[SOGGA] HfNbO4 (P-421m, tetragonal), P dopant on an O site (P_O) (next to 2 Hf and 1 Nb), substituted fraction x = 1/16 (remark: doubtful: it includes the strain energy of another functional's geometry): ΔE_sub = 6.4 eV
[optB88-vdW] L12 Pt3Ag (Pm-3m, cubic), Li dopant on a Pt site (Li_Pt), substituted fraction x = 1/24 (remark: doubtful: it includes the strain energy of another functional's geometry): ΔE_sub = -1.0 eV
[vdW-DF-C09] CaTi2O4 (Cmcm, orthorhombic), Sb dopant on a Ca site (Sb_Ca), substituted fraction x = 1/6 (remark: doubtful: it includes the strain energy of another functional's geometry): ΔE_sub = 7.5 eV
[PBEsol] Nb2Pd (P4/nmm), Ag substituting for Pd, 1 in 8: ΔE_sub = 1.0 eV
[PBEsol] Bi3InSe6 (Cmc21, orthorhombic), Cd dopant on an In site (Cd_In), substituted fraction x = 1/4: ΔE_sub = 0.9 eV
[HSE06] WPt2 (Immm, orthorhombic), Na dopant on a W site (Na_W), substituted fraction x = 1/9: ΔE_sub = 1.6 eV
[r2SCAN] TaCoSi (F-43m, cubic), vanadium dopant on a Ta site, substituted fraction x = 1/8: ΔE_sub = 0.4 eV
[SOGGA11] Ti4Mo2Si5 (C2/c), As substituting for Si (next to 4 Mo, 2 Si and 4 Ti), 1 in 20 (remark: doubtful: it includes the strain energy of another functional's geometry): ΔE_sub = 0.1 eV
[LDA] W2MoSe2Te4 (P-6m2, hexagonal), Nb dopant on a Mo site (Nb_Mo), substituted fraction x = 1/4 (remark: doubtful: it includes the strain energy of another functional's geometry): ΔE_sub = -1.0 eV
[r²SCAN+D3(BJ)+SOC] Cs2PdH2 (I4/mmm, tetragonal), Sr dopant on a Cs site (Sr_Cs), substituted fraction x = 1/10 (remark: doubtful: it includes the strain energy of another functional's geometry): ΔE_sub = -0.2 eV
[r2SCAN] MgTiZn (P4/nmm, tetragonal), In dopant on a Mg site (In_Mg), substituted fraction x = 1/8: ΔE_sub = 0.0 eV
[r2SCAN] La9AlSn2 (P4/mmm, tetragonal), As dopant on a Sn site (As_Sn), substituted fraction x = 1/4: ΔE_sub = -0.3 eV
[TM] MgScCrS4 (Imma), Zr substituting for Sc, 1 in 4 (remark: doubtful: it includes the strain energy of another functional's geometry): ΔE_sub = 1.2 eV
[PET-OMat-S (machine-learned potential)] Ba2Nb2O7 (Cmc21), Hf substituting for Nb (6-fold site), 1 in 8: ΔE_sub = -0.9 eV
[PBEsol] B2PAs (Cm, monoclinic), Se dopant on a P site (Se_P), +1.2% biaxial strain in the (10-10) plane (cubic {211}), 1 in 9 substituted (remark: doubtful): ΔE_sub = 2.1 eV
[PBEsol] ordered ZnS0.75Se0.25 (Pmc21, orthorhombic), Ga dopant on a Zn site (Ga_Zn) (site 2 of 4), substituted fraction x = 1/16: ΔE_sub = 1.5 eV
[TM] In3NP2 (I-4m2), Ga substituting for In (next to 2 N and 2 P), 1 in 15 (remark: doubtful: it includes the strain energy of another functional's geometry): ΔE_sub = -0.4 eV
[PBEsol] YbCd (Pm-3m), Pb substituting for Cd, 1 in 16: ΔE_sub = -0.5 eV
[PBEsol] Pd3Se (Cmcm), Br substituting for Se, 1 in 8: ΔE_sub = 1.2 eV
[HSE06] ordered CaGe0.5Si0.5N2 (I-4, tetragonal), B dopant on a Si site (B_Si), substituted fraction x = 1/4 (remark: doubtful: it includes the strain energy of another functional's geometry): ΔE_sub = 4.1 eV
[LDA] CuAlSTe (I212121, orthorhombic), Cd dopant on an Al site (Cd_Al), substituted fraction x = 1/8 (remark: doubtful: it includes the strain energy of another functional's geometry): ΔE_sub = 1.0 eV
[HSE06] beta-beryllium oxide, H dopant on an O site (H_O), substituted fraction x = 1/32 (remark: doubtful: it includes the strain energy of another functional's geometry): ΔE_sub = 9.2 eV
[r2SCAN] LaYPd6 (P4/mmm), Zr substituting for Y, 1 in 4 (remark: doubtful): ΔE_sub = 0.1 eV
[HSE06] InAlSe2 (I4/mcm), Cl substituting for Se, 1 in 16 (remark: doubtful: it includes the strain energy of another functional's geometry): ΔE_sub = -0.4 eV
[PBEsol] ordered Ga0.75Al0.25P0.25As0.75 (Pmm2, orthorhombic), Cd dopant on a Ga site (Cd_Ga) (next to 3 As and 1 P), substituted fraction x = 1/12 (remark: doubtful): ΔE_sub = 1.1 eV
[r2SCAN] La4GeTe3 (Cmmm), Se substituting for Te (site 2 of 2), 1 in 12: ΔE_sub = -0.8 eV
[PBEsol] SrCuSF (P4/nmm, tetragonal), Br dopant on a F site (Br_F), substituted fraction x = 1/8: ΔE_sub = 4.7 eV
[OFR2] 6R-TaS2 (R3m), Sn substituting for Ta (site 2 of 2), 1 in 8 (remark: doubtful: it includes the strain energy of another functional's geometry): ΔE_sub = 4.1 eV
[optPBE-vdW] H4MnAs3NS6 (R3), O substituting for N, 1 in 4 (remark: doubtful: it includes the strain energy of another functional's geometry): ΔE_sub = 1.7 eV
[LDA] 2H-niobium disulfide, W dopant on a Nb site (W_Nb), substituted fraction x = 1/8 (remark: doubtful: it includes the strain energy of another functional's geometry): ΔE_sub = 0.7 eV
[PBEsol] Mn3FeAl4 (P4/mmm, tetragonal), Ru dopant on a Fe site (Ru_Fe), substituted fraction x = 1/4: ΔE_sub = -0.4 eV
[rev-vdW-DF2] Pd3In7 (Im-3m, cubic), As dopant on a Pd site (As_Pd), substituted fraction x = 1/12 (remark: doubtful: it includes the strain energy of another functional's geometry): ΔE_sub = 1.9 eV